Simulation summary

At the PET-MAD-S 1.6 (machine-learned potential) level, monoclinic Sc3LaAs4Se4 [Pm] (+2.25% biaxial strain in the (010) plane) shows an energy relative to the unstrained cell of 7.025 meV/atom and a mean in-plane stress, positive in tension of 2.186 GPa.
At the r2SCAN level, CdZrSi2O7 [C2] (-4.5% uniaxial strain along [100]) shows an energy relative to the unstrained cell of 16.08 meV/atom and a uniaxial stress, positive in tension of -9.020 GPa.
According to rVV10, monoclinic C2H8FN4O4P [Cc] (-2.4% uniaxial strain along [001]) has an energy relative to the unstrained cell of 0.261 meV/atom and a uniaxial stress, positive in tension of -0.454 GPa.
According to MACE-MPA-0+D3(BJ) (machine-learned potential), trigonal Zn3Hg3Se4Te2 [P3m1] (-4.5% uniaxial strain along [0001], other dimensions held) has an energy relative to the unstrained cell of 15.27 meV/atom and a uniaxial stress, positive in tension of -3.940 GPa.
According to MACE-MPA-0+D3(BJ) (machine-learned potential), trigonal GaAlN2 [P3m1] (-1.2% uniaxial strain along [11-20]) has an energy relative to the unstrained cell of 1.376 meV/atom and a uniaxial stress, positive in tension of -3.405 GPa.
At the MACE-MPA-0 (machine-learned potential) level, orthorhombic indium monoantimonide [Cmcm] (+3% shear strain between [010] and [100]) shows an energy relative to the unstrained cell of 1.098 meV/atom and a shear stress of 0.396 GPa.
At the r2SCAN level, orthorhombic C3Si [Pmma] (+3% biaxial strain in the (001) plane) shows an energy relative to the unstrained cell of 26.63 meV/atom and a mean in-plane stress, positive in tension of 16.99 GPa.
At the PET-OMat-S (machine-learned potential) level, hexagonal PbAgSm [P63mc] (+0.75% shear strain between [1-100] and [0001]) shows an energy relative to the unstrained cell of 0.190 meV/atom and a shear stress of 0.304 GPa.
According to MACE-MPA-0 (machine-learned potential), rhombohedral WNb2Hf2C5 [R3m] (-0.8% biaxial strain in the (0001) plane) has an energy relative to the unstrained cell of 2.626 meV/atom and a mean in-plane stress, positive in tension of -4.567 GPa.
According to WC, hexagonal silver aluminium oxide [P63/mmc] (+2.4% shear strain between [11-20] and [1-100]) has an energy relative to the unstrained cell of 2.194 meV/atom and a shear stress of 2.623 GPa.
According to PET-OMAD-S (machine-learned potential), tetragonal pentaniobium trisilicide [I4/mcm] (+1.5% uniaxial strain along [100]) has an energy relative to the unstrained cell of 3.015 meV/atom and a uniaxial stress, positive in tension of 4.046 GPa.
According to PET-OMAD-S (machine-learned potential), monoclinic Bi4In2Ba3 [C2/m] (+1% uniaxial strain along [001]) has an energy relative to the unstrained cell of 0.364 meV/atom and a uniaxial stress, positive in tension of 0.280 GPa.
According to PBEsol, tetragonal AuLiRb2H6 [I4/mmm] (+1% uniaxial strain along [100]) has an energy relative to the unstrained cell of 0.085 meV/atom and a uniaxial stress, positive in tension of 0.281 GPa.
At the PBEsol level, Cu2ZnSnSSe3 [P1] (-1.5% uniaxial strain along [001]) shows an energy relative to the unstrained cell of 1.137 meV/atom and a uniaxial stress, positive in tension of -1.078 GPa.
According to vdW-DF2, cubic SnTi3 [Pm-3m] (-0.8% biaxial strain in the (001) plane) has an energy relative to the unstrained cell of 0.562 meV/atom and a mean in-plane stress, positive in tension of -0.455 GPa.
At the PET-MAD-S 1.6 (machine-learned potential) level, CoSn4 [P4/nbm] (+0.5% biaxial strain in the (001) plane) shows an energy relative to the unstrained cell of 0.613 meV/atom and a mean in-plane stress, positive in tension of 0.855 GPa.